Q: What does r2SCAN meta-GGA give for the Zr-Ru-Os compound Zr3RuOs2 in P-3m1, trigonal?
A: The room-temperature resistivity is 5 uOhm cm.

Q: What does DFT (PBEsol) give for the Cu-Be compound CuBe in Pm-3m, cubic?
A: The room-temperature resistivity is 4 uOhm cm.

Q: What does r2SCAN meta-GGA give for Ti4N3 (titanium nitride) in Cmmm, orthorhombic?
A: The room-temperature resistivity is 30 uOhm cm.

Task: estimate the r2SCAN meta-GGA result for the Li-Hg-Sn compound Li8Hg2Sn in R-3m, rhombohedral.
Answer: room-temperature resistivity 30 uOhm cm

Q: What does r2SCAN meta-GGA give for InHf6N4 (indium hafnium nitride) in R-3m, rhombohedral?
A: The room-temperature resistivity is 43 uOhm cm.

Task: estimate the r2SCAN meta-GGA result for ScBi (scandium bismuthide) in P6_3/mmc, hexagonal.
Answer: room-temperature resistivity 24 uOhm cm

Task: estimate the r2SCAN meta-GGA result for the Ni-Be compound Ni3Be5 in Im-3m, cubic.
Answer: room-temperature resistivity 10 uOhm cm

Task: estimate the DFT (PBEsol) result for Sc4N3 (scandium nitride) in C2/m, monoclinic.
Answer: room-temperature resistivity 17 uOhm cm

Q: What does DFT (PBEsol) give for Ti4AlC3 (titanium aluminum carbide) in P6_3/mmc, hexagonal?
A: The room-temperature resistivity is 17 uOhm cm.

Task: estimate the DFT (PBEsol) result for HfNb6Mo5 in P3m1.
Answer: room-temperature resistivity 13 uOhm cm

Q: What does r2SCAN meta-GGA give for the Ni-Pt-Zn compound Ni3PtZn4 in Pmmm, orthorhombic?
A: The room-temperature resistivity is 4 uOhm cm.

Q: What does r2SCAN meta-GGA give for V3B4 in Immm?
A: The room-temperature resistivity is 10 uOhm cm.

Task: estimate the DFT (PBEsol) result for ScHfB4 in C2/m.
Answer: room-temperature resistivity 8 uOhm cm

Task: estimate the r2SCAN meta-GGA result for La2CoIrB2 (lanthanum cobalt iridium boride) in P2_1, monoclinic.
Answer: room-temperature resistivity 101 uOhm cm

Q: What does r2SCAN meta-GGA give for B4GeNTi4 in R3m, rhombohedral?
A: The room-temperature resistivity is 23 uOhm cm.

Task: estimate the r2SCAN meta-GGA result for the Pd-Au-Cd compound Pd3Au2Cd in P4/nmm, tetragonal.
Answer: room-temperature resistivity 5 uOhm cm

Q: What does r2SCAN meta-GGA give for LaNiSn2 in Cmcm?
A: The room-temperature resistivity is 27 uOhm cm.

Task: estimate the r2SCAN meta-GGA result for the Sc-Cu-Al compound ScCuAl4 in I4/mmm, tetragonal.
Answer: room-temperature resistivity 8 uOhm cm

Q: What does r2SCAN meta-GGA give for the Li-Pd-Ag compound Li2PdAg2 in R-3m, rhombohedral?
A: The room-temperature resistivity is 4 uOhm cm.

Q: What does r2SCAN meta-GGA give for B2N3Ni2Sm3 in I4/mmm, tetragonal?
A: The room-temperature resistivity is 35 uOhm cm.

Q: What does r2SCAN meta-GGA give for LuHfInN (lutetium hafnium indium nitride) in P6_3mc, hexagonal?
A: The room-temperature resistivity is 15 uOhm cm.

Task: estimate the r2SCAN meta-GGA result for HoVB4 in Cmmm.
Answer: room-temperature resistivity 28 uOhm cm

Q: What does r2SCAN meta-GGA give for HfZrN2 in P4/mmm?
A: The room-temperature resistivity is 15 uOhm cm.

Task: estimate the r2SCAN meta-GGA result for ScHfN2 (scandium hafnium nitride) in P4/mmm, tetragonal.
Answer: room-temperature resistivity 10 uOhm cm